Simulation summary

Within PBEsol, CsKLiSb (space group P2_1/m) is found to have a mean electron effective mass of 0.18 m_e.

Within PET-MAD-S 1.6 (machine-learned potential), Al4GaN4As (space group I-4m2) (uniaxial strain ε = +1.5% along [001]) is found to have an energy relative to the unstrained cell of 1.350 meV/atom and a uniaxial stress, positive in tension of 2.289 GPa.

Within PBEsol, Cu8SnGe (space group P422) is found to have a density of states within about 0.2 eV of the Fermi level of 0.274 states/eV per atom.

Within HSE06+D3, C7H5P (space group Pc) is found to have a bulk modulus of 7 GPa.